DFT results

1. ScAlWO6 (space group P-31c): r²SCAN shifted to the HSE06 gap RI (long-wavelength limit) 2.15, high-frequency relative permittivity 4.62, n at 589 nm 2.22, long-wavelength birefringence 0.059, optical anisotropy Δn (589 nm) 0.057, Abbe's number 23
2. yttrium titanium rhodium silicide Y3Ti3Rh9Si2 (space group P-62m, No. 189): r²SCAN electronic DOS at the Fermi energy 0.31 per eV per atom